5-fold site of α-AlF3(01-12), reaction Al* + 3 F* + PMe3(g) → Al vacancy + AlF3(PMe3)(g) at a top Al atom (originally bonded to 5 F), surface unit cell of 1.92 nm²; r2SCAN+rVV10 (remark: not checked against measurements); overall reaction energy per atom removed: 4.02 eV
fluorinated α-Al2O3(0001), θ(F) = 10.2 nm⁻², reaction Al* + 3 F* + 2 PMe3(g) → Al vacancy + AlF3(PMe3)2(g) at a top Al atom (originally bonded to 3 F and 3 O), reconstructed surface, 1.37 nm² cell; RPBE//r2SCAN+rVV10 (remark: not checked against measurements; the starting site has a lower form; the surface has many rebuilt forms, and lower ones may exist); overall reaction energy per atom removed: 1.24 eV
(100)-oriented HfF4 surface, reaction Hf* + 4 F* + 3 Sn(acac)2(g) → Hf vacancy + HfF(acac)3(g) + 3 SnF(acac)(g) at a top Hf atom (originally bonded to 6 F), surface unit cell of 1.52 nm²; RPBE//r2SCAN+rVV10 (remark: r2SCAN+rVV10 missed its lab check on which materials etch); overall reaction energy per atom removed: 0.08 eV